clean RuAl(110) surface, ordered monolayer of the thiol C2H6S (R-SH → RS* + ½ H2, R = ethyl)
functional: BEEF-vdW on rev-vdW-DF2 geometries
remark: this kind of calculation missed its lab check; r2SCAN+rVV10's magnetism here may be an artefact
packing density with the lowest energy per molecule (out of 3.19, 3.99 and 5.32): 3.99 molecules/nm²

Ir(111) (clean surface), ordered monolayer of the sulfonic acid C18H38O3S (R-SO3H → RSO3* + ½ H2, R = octadecyl)
functional: rev-vdW-DF2
remark: this kind of calculation missed its lab check
packing density with the lowest energy per molecule (out of 3.93, 4.49 and 5.24): 3.93 molecules/nm²